We ran HSE on C on N's site next to C on N's site in β-Si3N4 (P63/m) (charge -1, spin 1/2, on the N site with 3 Si at a mean 1.73 Å and the N site with 3 Si at a mean 1.73 Å, about C3h symmetry, nucleus: Si with 3 N at 1.74 to 1.76 Å and 1 C at 1.78 Å, 1.78 Å from the atom with the most spin, mean of 6 alike) (remark: this charge is never the stable one; the isotropic part lacks core polarization) and found that its isotropic hyperfine interaction with the ²⁹Si nucleus is 21.8 MHz and its ²⁹Si anisotropic HFCC A_aniso (A∥ = A_iso + 2A_aniso) is -1.61 MHz.
When the Cu_Ge defect in ordered GeSe0.75S0.25 (#2) (chemically ordered alloy, 2i position bonded to 1 sulfur and 2 selenium atoms at 2.53 Å on average, referenced to the pure elemental phases) is calculated with rev-vdW-DF2 with HSE06 band edges (remark: not checked against measurements), the defect formation enthalpy with the Fermi energy at midgap is 0.45 eV and the thermodynamically stable charge state at E_F = E_VBM + E_g/2 is -1 e.
We ran B2GP-PLYP-D3(BJ)//ωB97X-D3(BJ) on the gas-phase dissociative ionization e⁻ + MoO2Cl(NEt2) → MoO2Cl⁺ + NEt2 + 2 e⁻ (remark: not checked against measurements) and found that its thermochemical threshold at 0 K is 13.01 eV.
When Ga-P bond breaking by OH⁻(aq) in GaP modeled as a Ga(OH)2(H2O)-PH2 cluster (1 further explicit water, etchant at 1 mol/L, hydrolysis) is calculated with LC-ωPBE-D3(BJ)/SMD//B3LYP-D4 (remark: this method missed its lab check; the metal has fewer neighbors than in many solids, so may react far more easily than its film; the metal may hold too few waters; with so few waters the separated reactants lie too high, so the etchant seems too reactive; ωB97M-V's barriers on metals are below measured ones), the activation free energy at 25 °C (largest rise from the reactants or any earlier minimum) is 107.4 kJ mol⁻¹ and the log10 of the per-bond transition state theory rate in s⁻¹ at 25 °C in 1 M etchant is -6.0.
When a free-standing (111) slab of nonpolar orthorhombic (Pbcn) HfO2 with 5 cation layers (planes indexed using lattice constants 4.9, 5.7, 5.2 Å, after adsorption of 4 H2O on each face of the 48 Å² cell) is calculated with r2SCAN+rVV10 (remark: not checked against measurements; some molecules are loosely bound and turn easily; sensitive to the arrangement of H), the Δd_1,2/d_bulk (cation layers counted from the higher-vacuum-level face) is 0.0 %, the Δd_2,3/d_bulk (cation layers counted from the higher-vacuum-level face) is 0.1 %, the Δd_3,4/d_bulk (cation layers counted from the higher-vacuum-level face) is 0.0 % and the Δd_4,5/d_bulk (cation layers counted from the higher-vacuum-level face) is 0.2 %.
We ran HSE06 (relaxed in HSE06) on interstitial O in amorphous In-Ga-Zn oxide (In:Ga:Zn = 2:1:2) (at a site where it rests at charge 0 as a peroxide ion, with O bonded to Ga at 2.12 Å, In at 2.23 Å, and O bonded to Ga at 1.94 Å, Zn at 1.97 Å, Fermi level at the conduction band minimum, against ½O2) (remark: a learned potential made the glass; not checked against measurements, and a related check on crystals missed; one site in one model; the glass itself moved as HSE06 relaxed it) and found that its defect formation energy E^f[X^q] for q = 0 is 1.06 eV, its defect formation energy E^f[X^q] for q = -1 is 0.77 eV and its defect formation energy E^f[X^q] for q = -2 is -0.35 eV.
We ran transition-state theory on r2SCAN+rVV10 on the reaction Hf-O + H2O → Hf-OH + H-O of one molecule with one Hf-O bond in amorphous HfSiO4 (at one 1.98 Å bond picked as typical, with the attacked Hf bonded to 6 O, and the leaving O to 1 Si and 1 Hf at an angle of 134° to the bond) (remark: not checked against measurements; a learned potential made the glass; other bonds change too; may be several orders of magnitude too high; the search is unsure in glasses with a metal; includes the molecule's move from another atom, where it may react more easily; the attacked bond doesn't fully break; no tunnelling or back reaction) and found that its decadic logarithm of the rate coefficient in s⁻¹ for a molecule in the site neighbouring the bond at 25 °C is -15.4.
When the P21/c monoclinic phase of ZrO2 with Al dopants at 6.25% of cation sites and charge-neutralizing O vacancies at 1.56% of sites (coherent with the (001) plane of the polar phase at +2% biaxial strain, in its own most stable orientation, one SQS supercell (Zr30Al2O63)) is calculated with LDA (remark: not checked against measurements), the direction-averaged clamped-strain static permittivity is 18.8, the strain-clamped static permittivity along the film normal, with both the long axis and the twofold axis in the plane of the film is 21.2, the average high-frequency dielectric constant ε_∞ is 5.14, the minimum principal value of the static relative permittivity tensor at fixed strain is 16.1, the ε_2^S (static, ε_1^S ≤ ε_2^S ≤ ε_3^S, principal values) is 19.1 and the highest principal static relative permittivity at constant strain is 21.3.
When a surface Al atom (bonded to 6 Ru and 4 Al, and to Br of the adsorbate; 0.1 Å below the adsorbate-free surface's top heavy atom; one of 2 alike) beside reacted SiBr4 (split into BrSi (on Ru), 2 × Br (on Al and Ru) and Br (on Ru)) on bare RuAl(110) (coverage 1.00 per nm²) is calculated with RPBE ΔSCF on r2SCAN+rVV10 geometries (remark: its lab check passed, but had no case like this; other products may be lower), the Al 2p3/2 binding energy shift relative to the substrate peak is 0.68 eV.
We ran HSE on w-AlN:(Be,O) with Be substituting 8.33% of cations and O substituting 8.33% of anions (zero pressure, one Al44Be4N44O4 SQS) (remark: this method missed its lab check) and found that its calculated band gap (counting any defect levels) is 5.5 eV.
We ran ωB97M-V//r2SCAN+rVV10 on the reaction Si-H* + Hf(NEt2)4 → Si-Hf(NEt2)3* + HNEt2 (ligand exchange on a hydrogen-ended surface) on H-terminated Si(100)-(2×1) with one H per dimer atom (periodic surface cell, 1.18 nm²) (remark: not checked against measurements; a lower path may exist; crowded by its periodic images) and found that its barrier height referenced to the adsorbed state is 0.93 eV, its E_TS relative to separated reactants is -0.17 eV and its E_a,rev (from adsorbed products) is 0.52 eV.
When RhGa3 (P42/mnm) (r2SCAN structure) is calculated with PBEsol + Boltzmann transport with a constant mean free path (remark: the same calculation in r2SCAN missed its lab check; a component's sign depends on the scattering that is assumed), the ordinary Hall effect (OHE) coefficient in a weak a-axis magnetic field at 295 K (negative for electrons) is 8.84 ×10⁻¹⁰ m³/C, the ordinary weak-field Hall coefficient at 295 K with the field along the c axis (negative for electron-like carriers) is -24.3 ×10⁻¹⁰ m³/C and the directional mean of the ordinary Hall coefficient for ω_cτ ≪ 1 at 295 K (R_H < 0 for electrons) is -2.22 ×10⁻¹⁰ m³/C.